First-principles data

## CeTa4O12 (I4/mmm)
DFT-r2SCAN results
formation enthalpy: -3.15 eV/atom